a shorted capacitor of polar (Pca21) Hf0.5Zr0.5O2 (001) between W(110) electrodes (8 cation planes thick, ordered alloy, bcc W strained to fit the film, abrupt single-domain model, polarization counted from cubic fluorite, with Ru in place of the metal of the electrode's first plane at its top interface, polarized toward the top interface) was studied in RPBE on r2SCAN+rVV10 geometries (remark: not checked against measurements; an electrode reconstructed), where its shift of the top interface's electron barrier from the unmodified interface's equals 0.43 eV.